First-principles data

[rev-vdW-DF2] cyclo[CH(SiH₂)CHCHCHCH](ads) → C5H5(ads) + SiH₂(ads) over Si-terminated Mo₅Si₃ (110) (remark: not checked against measurements): energy change of the surface reaction, each species adsorbed on its own = 0.52 eV
[binary-encounter-Bethe (BEB) theory on G0W0 levels//ωB97X-D3(BJ)] gaseous SeI4, name: selenium tetraiodide (remark: not checked against measurements): total electron-impact ionization cross section at 70 eV = 27.0 Å², total electron-impact ionization cross section at 100 eV = 24.4 Å², total electron-impact ionization cross section at 200 eV = 17.4 Å², total electron-impact ionization cross section at 500 eV = 9.39 Å², total electron-impact ionization cross section at 1000 eV = 5.50 Å²
[LAK on r2SCAN geometries] amorphous ternary oxide containing indium and gallium in a mole ratio of 1 to 1, O atom (bonded to 1 In and 2 Ga at 1.85 to 2.12 Å), defect-free, quenched sample 5 (remark: such values missed their lab check; a learned potential made the glass): C_Q (e²qQ/h) of ¹⁷O = 5.36 MHz
[RPBE on rescaled rev-vdW-DF2 geometries] Hf in place of one Zr atom 1.1 Å below the Si-terminated ZrSi2(021) surface, axes c < a < b (remark: the same calculation in rev-vdW-DF2 missed its lab check on pure metals): reaction energy ΔE for host + Hf(s) → Hf-substituted host + Zr(s) = 0.25 eV, seg. energy (ref. like site at depth 4.6 Å, negative favors this site) = -0.02 eV
[r2SCAN+rVV10//rev-vdW-DF2] reaction Pt(CH3)3(Cp)* → Pt(cyclo[CCHCHCHCH])(CH3)3* + H* on Si-terminated PtSi(011) (axes b < a < c) precovered with 3.8 N(CH3)2 per nm², 1.58 nm² cell (remark: the same calculation in rev-vdW-DF2 missed its lab check on clean surfaces' barriers): activation energy from the adsorbed reactant = 0.84 eV, apparent activation barrier, referenced to the gas-phase reactant = 0.24 eV
[PBEsol ΔSCF on r2SCAN+rVV10 geometries] bare cubic TaN(100), distorted, N atom (in C6H18N3Sn; bonded to 2 C and Sn) of reacted Sn(NMe2)4 (split into C6H18N3Sn (on Ta) and C2H6N (on Ta)), coverage 0.65 per nm² (remark: its lab check passed, but had no case like this; the thin slab distorts; the surface is metastable, as it has a lower form; the slab is probably too thin, so it may be 0.4 eV off; other products may be lower; the hole is probably overscreened in this small cell): N 1s binding energy (referenced to the Fermi level, calibrated to one measured line) = 398.87 eV, N 1s binding energy shift relative to the substrate peak = 0.23 eV
[LDA] anatase polymorph of TiO₂ with 1 Y and 1 Sb incorporated substitutionally at Ti sites for every 16 formula units, lowest arrangement found, stress-free, space group C2, the ideal anatase cell's axes a ≤ b, single domain at 0 K and fixed strain (remark: the same calculation in r2SCAN+rVV10 missed its lab check; the cell is polar, so this may be a frozen ferroelectric's response): average static permittivity ⟨εs⟩ = 55.9, static dielectric constant along a = 71.8, static permittivity in the b direction = 71.8, static εr along c = 24.2
[HSE] gallium(III) arsenide, Mo interstitial, net spin 1 μB at charge +1 and 0 μB at charge 0 (remark: such values missed their lab check): reorganization energy in charge state +1, from the optimized geometry of charge state 0 = 0.17 eV, electron–phonon coupling strength (Huang–Rhys factor) in charge state +1, from the geometry of charge state 0 = 12, 1D effective phonon energy ħΩ, charge +1, +1/0 CCD = 13 meV, reorganization energy in charge state 0, from the optimized geometry of charge state +1 = 0.16 eV, electron–phonon coupling strength (Huang–Rhys factor) in charge state 0, from the geometry of charge state +1 = 10, 1D effective phonon energy ħΩ, charge 0, +1/0 CCD = 15 meV